Calculated properties

When Li2MoO6Ti in R3, No. 146 ((11-20) biaxial strain, ε = +1.5%) is calculated with PET-OMAD-S+D3(BJ) (machine-learned potential), the elastic strain energy is 3.327 meV/atom and the mean in-plane stress σ∥ (positive = tensile) is 3.532 GPa.
We ran r²SCAN on AgAu2Sn in Pmm2, No. 25 (uniaxially strained by +3.6% along [010]) (remark: doubtful: the k-mesh, or the interpolation on it, may be too coarse) and found that its elastic strain energy is 3.344 meV/atom and its uniaxial stress (tension positive) is 0.788 GPa.
We ran PET-OMAD-S (machine-learned potential) on Pb2ZrSnO6 in Pmm2 (-0.5% biaxial strain in the (001) plane) and found that its elastic strain energy is 0.521 meV/atom and its mean in-plane stress σ∥ (positive = tensile) is -1.187 GPa.
We ran SCAN on CaLiMg2 in P4/mmm, No. 123 ((001) biaxial strain, ε = +2.4%) (remark: doubtful) and found that its elastic strain energy is 4.112 meV/atom.